Relaxed structures from a DFT study of interstitial O near the interface of Al2O3 on 4H-SiC(0001)

They can include metastable forms and reference structures, such as a clean host or a free molecule. Learned potentials proposed many of the starting structures, and made any amorphous part.

A periodic cell (Al50C75H4O82Si75), relaxed in r2SCAN:
286
Lattice="11.0974 0 0 -0.4268 11.0892 0 0.2194 0.2714 24.2736" pbc="T T T"
C 8.185 0.798 0.107
C 10.346 3.123 0.203
C 7.33 3.763 0.198
C 4.29 4.448 0.151
C 6.497 6.688 0.201
C 5.574 9.645 0.244
C 0.09 0.129 0.307
C 5.19 1.534 0.319
C 2.247 2.315 0.325
C 3.486 7.553 0.336
C 8.661 8.945 0.295
C 1.306 5.277 0.38
C 9.48 6.018 0.406
C 0.543 8.278 0.396
C 2.63 10.484 0.483
Si 6.491 0.28 0.81
Si 8.619 2.538 0.766
Si 5.618 3.288 0.825
Si 4.764 6.191 0.763
Si 6.875 8.426 0.814
Si 9.014 10.716 0.848
Si 0.477 1.888 0.886
Si 7.737 5.47 0.88
Si 3.531 1.105 1.036
Si 2.657 4.056 0.952
Si 1.794 7.003 0.961
Si 9.898 7.732 1.004
Si 3.95 9.227 1.025
Si 0.915 9.997 1.049
Si 10.725 4.769 1.051
C 6.482 0.32 2.738
C 8.617 2.54 2.715
C 5.62 3.291 2.747
C 4.757 6.239 2.716
C 6.918 8.452 2.736
C 0.511 1.835 2.785
C 2.629 4.04 2.823
C 7.75 5.493 2.776
C 1.785 6.99 2.832
C 9.91 7.732 2.848
C 9.043 10.691 2.755
C 3.495 1.096 2.877
C 10.731 4.769 2.883
C 3.913 9.221 2.871
C 0.92 9.962 2.885
Si 9.883 1.328 3.395
Si 6.907 2.05 3.365
Si 3.932 2.821 3.448
Si 9.009 4.252 3.426
Si 6.038 5.011 3.388
Si 3.076 5.761 3.432
Si 8.172 7.219 3.414
Si 5.205 7.956 3.399
Si 7.328 10.184 3.383
Si 1.778 0.607 3.466
Si 0.928 3.539 3.462
Si 0.079 6.494 3.478
Si 2.211 8.716 3.477
Si 10.301 9.469 3.457
Si 4.364 10.941 3.454
C 1.771 0.582 5.34
C 9.881 1.318 5.299
C 6.894 2.049 5.279
C 3.915 2.805 5.332
C 0.924 3.531 5.339
C 9.018 4.261 5.316
C 6.037 5.012 5.292
C 3.06 5.753 5.323
C 0.069 6.49 5.348
C 8.173 7.223 5.306
C 5.193 7.956 5.3
C 10.301 9.453 5.332
C 7.321 10.178 5.286
C 4.34 10.928 5.332
C 2.199 8.704 5.35
Si 6.474 0.324 5.926
Si 3.484 1.073 5.946
Si 0.487 1.806 5.95
Si 8.589 2.54 5.931
Si 5.627 3.289 5.929
Si 7.741 5.498 5.933
Si 4.766 6.239 5.942
Si 9.875 7.723 5.947
Si 6.893 8.456 5.932
Si 3.917 9.194 5.947
Si 9.018 10.683 5.933
Si 2.632 4.029 5.954
Si 10.728 4.757 5.951
Si 1.777 6.975 5.966
Si 0.915 9.938 5.955
C 6.459 0.314 7.808
C 3.474 1.061 7.82
C 0.485 1.794 7.827
C 8.58 2.536 7.822
C 5.621 3.285 7.816
C 2.623 4.018 7.836
C 10.723 4.75 7.831
C 7.743 5.5 7.817
C 4.757 6.235 7.827
C 1.768 6.962 7.845
C 9.871 7.718 7.819
C 6.882 8.452 7.818
C 3.904 9.189 7.834
C 0.914 9.922 7.83
C 9.015 10.676 7.814
Si 8.151 0.805 8.447
Si 5.187 1.556 8.431
Si 10.29 3.017 8.443
Si 8.585 8.946 8.45
Si 10.729 11.15 8.447
Si 2.196 2.289 8.452
Si 7.317 3.79 8.471
Si 4.336 4.508 8.456
Si 1.332 5.235 8.472
Si 9.445 5.997 8.458
Si 6.466 6.723 8.466
Si 3.476 7.462 8.469
Si 0.479 8.192 8.462
Si 5.609 9.682 8.471
Si 2.62 10.425 8.456
C 8.127 0.791 10.338
C 5.176 1.559 10.298
C 10.274 2.995 10.318
C 9.453 6.004 10.33
C 6.463 6.714 10.348
C 0.479 8.175 10.349
C 8.574 8.945 10.323
C 2.612 10.425 10.348
C 10.728 11.129 10.33
C 2.195 2.284 10.353
C 7.317 3.799 10.394
C 4.327 4.496 10.351
C 1.32 5.21 10.373
C 3.458 7.454 10.364
C 5.593 9.675 10.378
Si 3.482 1.061 10.937
Si 0.474 1.773 10.912
Si 8.565 2.507 10.9
Si 5.609 3.267 10.948
Si 2.618 4.005 10.943
Si 8.999 10.659 10.914
Si 6.413 0.317 10.98
Si 10.68 4.727 10.964
Si 7.776 5.548 11.044
Si 4.762 6.229 10.962
Si 1.746 6.929 10.96
Si 9.854 7.726 10.964
Si 6.872 8.433 11.006
Si 3.884 9.179 10.964
Si 0.912 9.894 10.953
H 0.494 1.74 12.39
O 10.54 4.619 12.545
H 4.73 6.196 12.454
O 6.209 0.431 12.623
O 3.599 1.125 12.606
O 8.465 2.414 12.562
O 5.566 3.146 12.619
O 2.743 3.986 12.619
O 1.8 6.873 12.615
O 9.731 7.884 12.614
O 6.895 8.297 12.602
O 3.782 9.279 12.608
O 0.906 9.709 12.595
O 9.067 10.716 12.55
O 7.962 5.712 12.672
Al 4.26 10.861 13.508
Al 3.938 2.802 13.562
Al 8.077 7.404 13.559
Al 2.002 8.463 13.645
Al 6.875 2.242 13.685
Al 9.317 4.026 13.67
Al 10.126 9.407 13.684
Al 9.555 1.008 13.781
Al 2.537 5.354 13.919
O 10.299 2.577 14.22
O 10.471 11.081 14.425
O 7.675 3.691 14.539
O 7.942 0.972 14.6
O 5.015 1.754 14.615
O 8.66 8.877 14.61
O 2.71 10.107 14.58
O 3.88 4.273 14.718
O 2.893 7.015 14.677
O 0.442 8.698 14.705
O 2.042 1.647 14.832
Al 1.103 11.015 14.821
O 1.223 4.506 14.931
O 9.67 5.181 15.047
Al 0.711 2.749 15.092
O 5.185 10.315 15.08
O 7.568 6.786 15.235
Al 7.816 5.066 15.674
Al 6.641 11.132 15.763
Al 0.067 5.457 15.901
Al 3.839 9.518 16.007
Al 8.092 8.355 16.21
Al 4.659 1.325 16.288
Al 4.385 4.287 16.396
Al 2.823 7.079 16.425
Al 0.345 8.566 16.505
O 6.164 4.303 16.642
O 0.931 6.829 16.55
O 0.634 10.59 16.575
O 11.076 2.299 16.715
O 2.267 8.779 16.735
O 4.496 7.937 16.817
O 6.332 1.328 16.857
O 7.331 9.985 16.896
O 3.499 10.989 17.008
O 9.682 8.475 17.082
O 3.964 2.695 17.189
O 3.203 5.439 17.169
O 8.696 4.911 17.305
O 0.213 4.669 17.538
Al 0.33 0.81 17.565
Al 6.874 2.907 17.6
Al 9.954 3.479 17.692
O 7.205 7.415 17.707
Al 1.986 10.287 17.816
O 8.531 2.403 17.866
Al 1.801 5.047 18.241
Al 5.551 7.77 18.233
Al 8.456 6.327 18.319
O 1.92 0.869 18.448
O 0.544 8.987 18.591
O 9.774 11.221 18.617
Al 3.213 2.051 18.695
Al 7.043 10.317 18.657
Al 9.844 8.928 18.895
O 5.523 9.456 18.946
O 2.202 3.491 19.106
O 2.91 9.461 19.118
O 6.209 3.452 19.218
O 10.368 2.805 19.345
O 9.71 7.105 19.279
Al 9.131 1.406 19.385
O 1.733 6.344 19.436
O 7.348 0.808 19.515
Al 1.79 8.139 19.505
O 8.171 9.324 19.545
O 4.547 1.116 19.563
O 5.122 6.511 19.57
Al 4.226 10.405 19.742
O 7.913 5.519 19.773
Al 6.245 5.079 20.007
Al 0.8 3.042 20.128
Al 5.941 2.116 20.413
Al 9.308 6.216 20.822
O 10.186 9.449 20.922
O 1.123 1.652 21.05
O 2.512 7.855 21.132
O 9.562 0.816 21.162
O 0.667 4.404 21.167
Al 4.181 7.013 21.169
Al 8.333 9.245 21.33
O 1.466 10.508 21.319
Al 10.814 11.178 21.284
O 4.787 3.021 21.409
Al 1.555 5.996 21.388
O 4.224 10.046 21.442
O 10.943 6.833 21.537
O 7.327 2.323 21.731
O 3.371 5.503 21.654
O 8.278 7.437 21.679
O 6.465 5.17 21.823
O 5.646 7.827 21.791
O 9.231 4.721 21.988
O 7.037 10.298 21.973
Al 10.657 8.387 22.281
Al 2.572 9.417 22.251
Al 8.213 0.856 22.352
Al 2.144 1.005 22.387
Al 7.645 3.943 22.49
Al 3.97 4.023 22.542
Al 6.849 6.795 22.527
Al 5.46 9.487 22.582
Al 10.856 4.325 22.712
O 0.503 0.546 23.127
O 2.694 2.653 23.094
O 9.279 9.205 23.127
O 1.182 5.431 23.226
O 3.727 8.319 23.22
O 1.008 8.7 23.193
O 2.789 10.944 23.304
H 5.303 1.784 23.499
H 9.716 6.3 23.588

A periodic cell (Al50C75H4O82Si75), relaxed in r2SCAN:
286
Lattice="11.0974 0 0 -0.4268 11.0892 0 0.2194 0.2714 24.2736" pbc="T T T"
C 8.207 0.817 0.114
C 10.373 3.154 0.227
C 7.36 3.784 0.186
C 4.337 4.497 0.187
C 6.513 6.713 0.183
C 8.725 8.967 0.205
C 5.611 9.689 0.237
C 0.073 0.201 0.339
C 5.219 1.574 0.344
C 2.267 2.406 0.393
C 1.327 5.329 0.366
C 9.506 6.045 0.385
C 3.509 7.602 0.362
C 0.564 8.292 0.425
C 2.628 10.568 0.365
Si 6.521 0.308 0.823
Si 8.651 2.555 0.77
Si 4.793 6.246 0.779
Si 6.922 8.467 0.766
Si 0.505 1.927 0.914
Si 5.657 3.324 0.854
Si 7.769 5.503 0.859
Si 9.034 10.732 0.863
Si 3.537 1.151 1.028
Si 2.681 4.126 0.988
Si 10.746 4.809 1.044
Si 1.815 7.053 0.977
Si 9.932 7.76 0.974
Si 3.957 9.294 0.971
Si 0.927 10.05 0.975
C 6.505 0.352 2.747
C 8.639 2.567 2.714
C 4.779 6.279 2.72
C 6.946 8.484 2.706
C 0.533 1.874 2.805
C 5.645 3.324 2.759
C 2.654 4.091 2.847
C 7.774 5.522 2.76
C 1.817 7.017 2.844
C 9.924 7.763 2.831
C 3.926 9.278 2.839
C 0.941 10.001 2.838
C 9.05 10.708 2.765
C 3.512 1.126 2.866
C 10.757 4.805 2.877
Si 9.904 1.352 3.394
Si 6.932 2.078 3.37
Si 3.95 2.854 3.447
Si 9.033 4.284 3.416
Si 6.063 5.05 3.387
Si 8.195 7.252 3.398
Si 5.223 8.005 3.371
Si 10.325 9.495 3.437
Si 7.346 10.208 3.384
Si 4.383 10.976 3.448
Si 1.793 0.633 3.457
Si 0.948 3.577 3.471
Si 3.101 5.804 3.451
Si 0.1 6.532 3.47
Si 2.23 8.759 3.454
C 1.789 0.608 5.335
C 9.899 1.343 5.297
C 6.914 2.078 5.28
C 3.932 2.831 5.33
C 0.943 3.562 5.345
C 9.038 4.289 5.308
C 6.056 5.044 5.288
C 3.081 5.785 5.334
C 0.087 6.52 5.343
C 8.191 7.252 5.294
C 5.209 7.993 5.283
C 2.217 8.737 5.337
C 10.325 9.48 5.32
C 7.338 10.204 5.286
C 4.358 10.96 5.328
Si 6.492 0.352 5.921
Si 3.5 1.098 5.944
Si 0.506 1.831 5.947
Si 8.61 2.566 5.925
Si 5.645 3.317 5.923
Si 10.747 4.787 5.947
Si 7.761 5.528 5.922
Si 4.787 6.275 5.936
Si 9.893 7.751 5.936
Si 6.909 8.482 5.921
Si 3.932 9.227 5.939
Si 9.039 10.707 5.926
Si 2.651 4.058 5.955
Si 1.795 7.009 5.961
Si 0.934 9.966 5.951
C 6.476 0.34 7.803
C 3.489 1.083 7.822
C 0.503 1.815 7.828
C 8.6 2.558 7.814
C 5.636 3.309 7.811
C 2.64 4.041 7.835
C 10.74 4.774 7.828
C 7.761 5.524 7.805
C 4.774 6.264 7.822
C 1.784 6.989 7.843
C 9.887 7.742 7.811
C 6.898 8.474 7.808
C 3.918 9.216 7.832
C 0.93 9.945 7.831
C 9.034 10.698 7.811
Si 8.168 0.827 8.437
Si 5.201 1.577 8.427
Si 10.308 3.039 8.44
Si 4.351 4.536 8.446
Si 9.462 6.02 8.449
Si 8.6 8.967 8.441
Si 2.213 2.312 8.452
Si 7.337 3.812 8.453
Si 1.349 5.26 8.466
Si 6.482 6.746 8.455
Si 3.492 7.49 8.469
Si 0.493 8.215 8.46
Si 5.628 9.706 8.461
Si 2.632 10.448 8.464
Si -0.351 11.17 8.45
C 8.142 0.809 10.329
C 5.189 1.578 10.297
C 10.29 3.011 10.317
C 4.341 4.52 10.34
C 9.466 6.019 10.321
C 6.477 6.73 10.334
C 8.585 8.96 10.316
C 10.743 11.143 10.339
C 2.211 2.305 10.356
C 7.336 3.816 10.368
C 1.336 5.231 10.369
C 3.474 7.48 10.369
C 0.487 8.189 10.351
C 5.614 9.699 10.362
C 2.619 10.447 10.368
Si 3.495 1.086 10.949
Si 0.49 1.79 10.915
Si 8.576 2.523 10.889
Si 5.631 3.294 10.916
Si 2.634 4.028 10.937
Si 9.009 10.673 10.906
Si 6.431 0.338 10.974
Si 10.697 4.745 10.956
Si 7.787 5.557 11.021
Si 4.778 6.251 10.958
Si 1.76 6.95 10.96
Si 9.859 7.738 10.96
Si 6.882 8.448 10.992
Si 3.911 9.208 10.966
Si 0.917 9.898 10.979
H 0.522 1.752 12.391
H 4.753 6.213 12.448
O 10.556 4.636 12.537
O 9.05 10.714 12.547
O 6.224 0.458 12.625
O 3.626 1.167 12.633
O 8.454 2.428 12.55
O 5.606 3.196 12.585
O 2.766 4.008 12.616
O 1.794 6.877 12.617
O 9.704 7.88 12.612
O 6.886 8.289 12.587
O 3.871 9.334 12.598
O 0.873 9.669 12.62
O 7.965 5.691 12.655
Al 4.032 2.89 13.526
Al 8.052 7.373 13.54
Al 4.257 10.868 13.464
Al 9.317 4.023 13.636
Al 6.868 2.247 13.685
Al 1.857 8.396 13.726
Al 10.056 9.389 13.697
Al 9.542 0.996 13.775
Al 2.504 5.338 13.942
O 10.299 2.563 14.165
O 7.679 3.677 14.536
O 10.422 11.044 14.452
O 7.938 0.965 14.607
O 5.099 1.885 14.619
O 8.582 8.858 14.61
O 2.615 10.011 14.592
O 3.898 4.316 14.71
O 2.741 6.978 14.747
O 0.32 8.628 14.75
O 1.98 1.565 14.941
O 1.214 4.457 14.946
Al 1.042 10.955 14.9
O 9.677 5.17 15.02
Al 0.674 2.704 15.091
O 5.045 10.472 15.142
O 7.54 6.733 15.209
Al 7.85 5.028 15.663
Al 6.624 11.131 15.757
Al 0.051 5.398 15.928
Al 3.699 9.54 16.056
Al 4.678 1.24 16.217
Al 7.996 8.299 16.192
Al 4.396 4.245 16.389
Al 2.747 7.064 16.504
Al 0.229 8.527 16.56
O 0.516 10.5 16.633
O 10.918 2.23 16.66
O 6.169 4.266 16.726
O 0.821 6.793 16.66
O 4.435 7.934 16.761
O 2.187 8.75 16.798
O 6.34 1.29 16.906
O 7.219 9.928 16.872
O 3.37 11.023 17.044
O 3.971 2.631 17.112
O 9.529 8.428 17.132
O 3.2 5.394 17.174
O 8.75 4.862 17.27
Al 0.248 0.791 17.541
O 0.276 4.533 17.526
Al 6.811 2.865 17.696
Al 9.98 3.417 17.747
O 7.143 7.32 17.659
Al 1.832 10.128 17.988
O 8.485 2.478 18.112
Al 1.868 4.856 18.245
Al 5.495 7.729 18.162
Al 8.434 6.271 18.257
O 1.772 0.823 18.466
Al 3.21 1.859 18.539
O 9.596 11.144 18.487
O 0.347 8.847 18.556
Al 6.882 10.293 18.628
Al 9.656 9.327 18.815
O 5.389 9.4 18.883
O 2.325 3.346 19.095
O 9.862 6.705 19.194
O 10.573 2.581 19.323
O 6.071 3.374 19.338
O 2.706 9.579 19.332
O 4.531 1.057 19.529
Al 9.128 1.357 19.451
O 1.64 6.08 19.472
O 5.117 6.447 19.473
Al 0.406 7.323 19.466
O 7.954 9.22 19.462
O 7.294 0.751 19.568
O 7.859 5.492 19.729
Al 4.129 10.336 19.724
Al 6.212 5.048 19.959
Al 0.985 2.882 20.171
Al 5.933 1.936 20.438
O 9.94 9.238 20.658
Al 9.259 6.118 20.824
Al 4.175 6.921 20.996
O 1.613 1.515 21.104
O 9.676 0.829 21.155
O 0.753 4.25 21.215
O -0.015 6.958 21.277
O 2.593 7.621 21.269
Al 8.281 9.087 21.285
Al 1.706 5.94 21.43
O 4.211 10.088 21.448
O 3.529 5.308 21.521
O 0.978 9.961 21.479
Al 0.338 0.281 21.577
O 4.551 2.493 21.65
O 8.19 7.292 21.646
O 7.317 2.252 21.742
O 6.382 5.014 21.801
O 5.56 7.746 21.777
O 9.28 4.664 21.955
Al 10.91 8.662 22.05
O 7.066 10.227 21.966
Al 3.074 1.48 22.165
Al 2.529 9.271 22.17
Al 8.286 0.769 22.372
Al 7.685 3.876 22.488
Al 6.759 6.709 22.521
Al 4.106 4.045 22.624
Al 5.418 9.452 22.595
Al 10.925 4.262 22.73
O 9.37 9.182 23.017
O 0.209 0.703 23.216
O 2.708 2.889 23.198
O 1.208 5.459 23.2
O 2.711 11.057 23.151
O 1.075 8.395 23.273
O 3.786 8.538 23.313
H 5.409 1.81 23.525
H 9.767 6.361 23.568

A periodic cell (Al50C75H4O82Si75, charge +1, net moment 1 μB), relaxed in r2SCAN:
286
Lattice="11.0974 0 0 -0.4268 11.0892 0 0.2194 0.2714 24.2736" pbc="T T T"
C 8.185 0.799 0.106
C 4.285 4.456 0.148
C 10.345 3.122 0.201
C 7.328 3.766 0.194
C 6.494 6.691 0.197
C 5.573 9.651 0.242
C 0.089 0.127 0.295
C 5.19 1.541 0.316
C 2.244 2.32 0.318
C 3.477 7.569 0.332
C 8.662 8.944 0.289
C 1.298 5.278 0.37
C 9.477 6.017 0.404
C 0.541 8.28 0.384
C 2.625 10.493 0.475
Si 6.495 0.283 0.812
Si 8.619 2.537 0.766
Si 5.623 3.292 0.827
Si 4.77 6.193 0.769
Si 6.876 8.426 0.815
Si 9.014 10.713 0.848
Si 0.478 1.887 0.889
Si 7.736 5.47 0.88
Si 3.537 1.112 1.039
Si 2.663 4.056 0.958
Si 1.798 7.001 0.966
Si 9.897 7.727 1.005
Si 3.959 9.237 1.033
Si 10.719 4.763 1.053
Si 0.919 9.995 1.054
C 6.481 0.324 2.737
C 8.615 2.542 2.712
C 5.617 3.295 2.745
C 4.753 6.244 2.715
C 6.917 8.455 2.734
C 0.51 1.835 2.784
C 2.626 4.043 2.823
C 7.748 5.496 2.774
C 1.783 6.992 2.83
C 9.909 7.734 2.846
C 9.043 10.692 2.753
C 3.494 1.098 2.876
C 10.729 4.769 2.882
C 3.912 9.225 2.873
C 0.919 9.963 2.885
Si 9.881 1.329 3.397
Si 6.908 2.053 3.368
Si 9.007 4.253 3.429
Si 6.039 5.013 3.393
Si 3.076 5.762 3.439
Si 8.172 7.22 3.417
Si 5.207 7.958 3.405
Si 7.329 10.186 3.385
Si 1.777 0.608 3.47
Si 3.933 2.823 3.453
Si 0.926 3.539 3.466
Si 0.076 6.494 3.48
Si 2.211 8.718 3.482
Si 10.299 9.469 3.46
Si 4.367 10.945 3.46
C 1.769 0.584 5.34
C 9.879 1.321 5.298
C 6.892 2.052 5.279
C 3.913 2.807 5.332
C 0.922 3.533 5.34
C 9.016 4.263 5.315
C 6.035 5.015 5.291
C 3.058 5.755 5.324
C 0.067 6.492 5.348
C 8.172 7.225 5.305
C 5.192 7.959 5.301
C 10.299 9.455 5.332
C 7.32 10.181 5.285
C 4.339 10.931 5.333
C 2.197 8.705 5.351
Si 6.473 0.327 5.931
Si 8.587 2.542 5.935
Si 5.625 3.292 5.934
Si 7.739 5.502 5.936
Si 4.764 6.242 5.947
Si 6.891 8.459 5.935
Si 9.017 10.686 5.936
Si 3.481 1.075 5.95
Si 0.484 1.808 5.954
Si 2.629 4.031 5.959
Si 10.726 4.76 5.955
Si 1.774 6.978 5.971
Si 9.873 7.725 5.95
Si 3.914 9.197 5.953
Si 0.912 9.941 5.959
C 6.459 0.316 7.809
C 3.473 1.063 7.821
C 0.484 1.795 7.827
C 8.578 2.538 7.822
C 5.619 3.287 7.817
C 2.621 4.019 7.837
C 10.721 4.752 7.831
C 7.741 5.501 7.817
C 4.756 6.236 7.828
C 1.767 6.963 7.846
C 9.87 7.72 7.819
C 6.881 8.454 7.818
C 3.903 9.19 7.835
C 0.913 9.923 7.83
C 9.014 10.678 7.814
Si 5.184 1.558 8.436
Si 10.287 3.02 8.448
Si 8.149 0.808 8.451
Si 2.193 2.291 8.457
Si 7.315 3.792 8.476
Si 4.333 4.51 8.461
Si 1.329 5.237 8.476
Si 9.443 6 8.462
Si 6.463 6.726 8.47
Si 3.474 7.465 8.474
Si 0.477 8.195 8.466
Si 8.583 8.95 8.453
Si 5.607 9.684 8.475
Si 2.617 10.427 8.461
Si 10.727 11.153 8.452
C 8.126 0.792 10.339
C 5.175 1.56 10.299
C 10.273 2.996 10.319
C 9.452 6.006 10.331
C 6.46 6.716 10.348
C 0.478 8.176 10.349
C 8.573 8.947 10.323
C 2.611 10.426 10.348
C 10.728 11.131 10.331
C 2.194 2.285 10.354
C 7.315 3.801 10.395
C 4.325 4.497 10.353
C 1.318 5.211 10.374
C 3.457 7.455 10.365
C 5.592 9.677 10.377
Si 3.482 1.061 10.941
Si 0.474 1.774 10.917
Si 8.564 2.508 10.905
Si 2.617 4.005 10.949
Si 9 10.66 10.919
Si 6.413 0.318 10.984
Si 5.608 3.268 10.955
Si 10.679 4.727 10.967
Si 7.775 5.549 11.048
Si 4.761 6.229 10.968
Si 1.745 6.929 10.964
Si 9.854 7.726 10.968
Si 6.873 8.434 11.009
Si 3.885 9.18 10.969
Si 0.912 9.894 10.957
H 0.495 1.742 12.393
O 10.536 4.621 12.547
H 4.731 6.199 12.458
O 6.209 0.43 12.624
O 3.598 1.123 12.607
O 8.464 2.417 12.564
O 5.563 3.145 12.622
O 2.74 3.985 12.621
O 1.799 6.874 12.616
O 9.731 7.886 12.615
O 6.894 8.301 12.604
O 3.784 9.28 12.61
O 0.906 9.708 12.597
O 9.068 10.718 12.553
O 7.957 5.717 12.672
Al 4.262 10.862 13.513
Al 3.931 2.796 13.57
Al 8.076 7.407 13.562
Al 2.001 8.46 13.65
Al 6.876 2.244 13.69
Al 9.319 4.022 13.677
Al 10.131 9.405 13.688
Al 9.558 1.005 13.788
Al 2.539 5.351 13.924
O 10.303 2.575 14.222
O 10.478 11.08 14.425
O 7.675 3.691 14.541
O 7.943 0.973 14.6
O 5.016 1.748 14.615
O 8.661 8.88 14.609
O 2.71 10.107 14.582
O 3.881 4.27 14.72
O 2.894 7.014 14.677
O 0.442 8.688 14.705
O 2.05 1.654 14.829
Al 1.11 11.023 14.822
O 1.224 4.507 14.934
O 9.671 5.181 15.049
Al 0.714 2.751 15.095
O 5.187 10.313 15.081
O 7.569 6.788 15.236
Al 7.817 5.067 15.675
Al 6.643 11.129 15.761
Al 0.067 5.459 15.902
Al 3.841 9.517 16.006
Al 8.096 8.354 16.208
Al 4.663 1.321 16.289
Al 4.389 4.286 16.396
Al 2.827 7.078 16.424
Al 0.35 8.563 16.503
O 6.167 4.303 16.646
O 0.937 6.826 16.559
O 0.638 10.59 16.575
O 11.079 2.296 16.718
O 2.27 8.777 16.738
O 4.5 7.937 16.812
O 6.335 1.324 16.859
O 7.335 9.984 16.897
O 3.503 10.986 17.011
O 9.686 8.471 17.081
O 3.968 2.694 17.188
O 3.209 5.44 17.171
O 8.698 4.906 17.305
O 0.212 4.667 17.54
Al 0.335 0.808 17.566
Al 6.877 2.904 17.597
Al 9.954 3.477 17.691
O 7.214 7.414 17.707
Al 1.989 10.286 17.816
O 8.533 2.397 17.868
Al 1.803 5.045 18.233
Al 5.559 7.771 18.22
Al 8.467 6.327 18.314
O 1.923 0.867 18.453
O 0.545 8.989 18.594
O 9.788 11.222 18.634
Al 3.215 2.051 18.689
Al 7.042 10.318 18.653
Al 9.846 8.928 18.887
O 5.526 9.451 18.948
O 2.205 3.49 19.106
O 2.912 9.459 19.121
O 6.21 3.447 19.221
O 10.365 2.809 19.349
O 9.715 7.107 19.283
Al 9.131 1.409 19.384
O 1.737 6.34 19.439
O 7.347 0.806 19.523
Al 1.793 8.136 19.497
O 8.174 9.327 19.54
O 4.548 1.114 19.561
O 5.129 6.504 19.555
Al 4.229 10.404 19.736
O 7.921 5.517 19.77
Al 6.256 5.076 19.991
Al 0.801 3.042 20.122
Al 5.942 2.106 20.409
Al 9.306 6.216 20.819
O 10.186 9.445 20.923
O 1.116 1.654 21.054
Al 4.184 6.992 21.125
O 2.519 7.85 21.13
O 9.562 0.813 21.166
O 0.675 4.399 21.172
Al 8.332 9.244 21.32
O 1.465 10.509 21.319
Al 10.812 11.175 21.258
O 4.786 2.994 21.424
Al 1.557 5.993 21.371
O 4.221 10.05 21.441
O 10.942 6.824 21.546
O 3.372 5.496 21.644
O 7.328 2.32 21.734
O 8.27 7.438 21.677
O 6.458 5.165 21.814
O 5.62 7.818 21.796
O 9.228 4.721 21.99
O 7.037 10.291 21.976
Al 2.577 9.416 22.235
Al 8.212 0.853 22.345
Al 10.653 8.383 22.275
Al 2.144 1.001 22.376
Al 7.642 3.941 22.481
Al 3.973 4.021 22.531
Al 6.839 6.792 22.516
Al 5.459 9.488 22.574
Al 10.853 4.323 22.704
O 0.509 0.531 23.131
O 2.687 2.651 23.101
O 9.279 9.2 23.129
O 1.188 5.43 23.231
O 3.716 8.337 23.239
O 1.003 8.7 23.196
O 2.789 10.942 23.307
H 5.304 1.792 23.496
H 9.712 6.298 23.586
